{"compound": "wurtzite AlN", "space_group": "P63mc", "system": "S on N's site next to Zr on Al's site, charge 0, spin 1, about C3v symmetry, nucleus: Al with 3 N at 1.85 to 1.87 Å and 1 S at 2.19 Å, 3.77 Å from the atom with the most spin, mean of 3 alike", "method": "hybrid DFT (HSE06)", "remark": "the isotropic part lacks core polarization", "isotropic component of the aluminum-27 hyperfine interaction [MHz]": 17.5, "axial part b of the aluminum-27 hyperfine interaction (A∥ = A_iso + 2b) [MHz]": 1.47}